Simulation summary

PaTl2Po3 in C2/m / r2SCAN+rVV10 / mean Bader basin volume (Pa) 25.2 Å³ / mean Bader basin volume (Tl) 32.9 Å³ / mean Bader basin volume (Po) 45.1 Å³
PdZnKCl6 in C2 / r2SCAN+rVV10 / energy above hull 63 meV/atom / cohesive energy 2.92 eV/atom / density 3.01 g/cm³
LuPtAs in P63/mmc / r²SCAN / electrons per atom (filled shells, Lu 5d) 2.1 / band centre from the Fermi level (filled shells, Lu 5d) -3.51 eV / electrons per atom (filled shells, Lu 4f) 14 / band centre from the Fermi level (filled shells, Lu 4f) -5.39 eV / electrons per atom (filled shells, Pt 5d) 8.9 / band centre from the Fermi level (filled shells, Pt 5d) -3.84 eV
Pt3LaSi in P4mm / r²SCAN / mean Bader basin volume (La) 19.5 Å³ / mean Bader basin volume (Pt) 21.8 Å³ / mean Bader basin volume (Si) 9.0 Å³